| Formula | Symmetry | Case | Functional | Remark | Work function φ [eV] |
|---|---|---|---|---|---|
| VW2Si6(1 1 0) surface | I4/mmm, no. 139 | 6.7 Å thin film | r²SCAN+SOC | - | 4.26 |
| MgYSc4(1 0 1) surface | P4/mmm, no. 123 | 9.6 Å thin film | HSE | - | 3.05 |
| TaNbWSi6(0 1 0) surface | Fmm2, no. 42 | 8.0 Å thin film | GGA-PBEsol | - | 4.30 |
| LaIrO4(0 0 1) surface | P21/c, no. 14 | 7.4 Å thin film | GGA-PBEsol | - | 4.45 |
| Ni3Sb | Pm-3m | (111) surface, 4.2 Å film | r²SCAN | - | 4.58 |
| MgLaRhSi2(1 0 0) surface | I-4m2, no. 119 | 8.2 Å thin film | GGA-PBEsol | - | 3.58 |
| MgNb2Ir2 | P4/mbm | (100) surface, 15.3 Å film | HSEsol | - | 4.18 |
| B2 uranium monoarsenide(1 1 0) surface | - | 9.8 Å thin film | r²SCAN | - | 3.70 |
| MoRuGe | - | (11-20) film, about 8 Å thick (on the ordered crystal's own axes), with Co for the outermost Ru | r²SCAN | - | 4.69 |
| Pd5Ni(1 1 0) surface | P4/mmm, no. 123 | 5.8 Å thin film | GGA-PBEsol | - | 5.15 |
| Sc3MnAl3Si2 | P-62m | (10-10) surface, 17.1 Å film | GGA-PBEsol | not the ground state | 3.42 |
| Ti2Cr2C3(0 0 1) surface | C2/m, no. 12 | 9.6 Å thin film | r²SCAN | doubtful: the cells may be in different spin or electronic states, so their differences needn't come from the stated change | 3.88 |
| Mg2Pd3Zn(1 1 0) surface | P4/mmm, no. 123 | 4.2 Å thin film | r²SCAN | - | 4.08 |
| Y2PdGa(1 1 0) surface | P4/mmm, no. 123 | 4.9 Å thin film | HSE | - | 3.39 |
| VIrGa | P-62m | (10-10) surface, 12.4 Å film | HSE | - | 4.51 |
| rock salt gallium monotelluride(0 0 1) surface | - | 17.4 Å thin film | SCAN | - | 4.65 |
| Hf2Nb2CN2(1 0 0) surface | Imm2, no. 44 | 11.0 Å thin film | HSE | - | 2.95 |
| VFe2Pt3(1 1 0) surface | P4/mmm, no. 123 | 7.6 Å thin film | GGA-PBEsol | doubtful | 4.93 |
| YSiTe3 | - | neutral point defect Va_Y in a sheet, simulation box of 40 atoms | GGA-PBEsol | doubtful | 5.65 |
| TiTa6Nb2(0001) surface | P-3m1, no. 164 | 17.0 Å thin film | HSEsol | - | 3.92 |
| PtCu2Al | I-4m2 | (100) surface, 3.7 Å film | HISS | - | 4.60 |
| Hf2NiCu3Ga2(11-20) surface | P3m1, no. 156 | 8.2 Å thin film | r²SCAN | - | 4.62 |
| MnPt7Si2(1 0 0) surface | I4/mmm, no. 139 | 5.9 Å thin film | HSE12s | not the ground state | 5.12 |
| YbHg3(10-10) surface | P63/mmc, no. 194 | 11.2 Å thin film | HSE | - | 3.29 |